According to DFT-r2SCAN, Zr6C3O2N (C2/m, No. 12) has an imaginary part of the dielectric constant due to interband transitions at 0.5 eV of 88, an imaginary part of the dielectric constant due to interband transitions at 0.75 eV of 58, an imaginary part of the dielectric constant due to interband transitions at 1 eV of 21, an imaginary part of the dielectric constant due to interband transitions at 1.25 eV of 13, an imaginary part of the dielectric constant due to interband transitions at 1.5 eV of 13 and an imaginary part of the dielectric constant due to interband transitions at 2 eV of 7.1.